DFT results

formula  space group  method  remark  result
Li2BaGeSe2S2  Fmm2  DFT (r2SCAN)  without LO-TO splitting  highest phonon wavenumber at q = 0 (without LO–TO splitting) 387 cm-1
YZr3Al8  P3m1  PET-OMat-S (machine-learned potential)  without LO-TO splitting  highest phonon wavenumber at q = 0 (without LO–TO splitting) 449 cm-1
Ti2PdAl3  R-3m, #166  EAM (force field)  doubtful: it relaxed to a cell whose proportions differ from the given one's by over 8%  average volume per atom 17.0 Å^3/atom
Bi4As2S3  P-3m1, #164  DFT (LDA)  -  G_Hill 34.08 GPa; Young's modulus (Voigt–Reuss–Hill average) 83.69 GPa; C11 117.9 GPa; C12 31.46 GPa; C13 32.24 GPa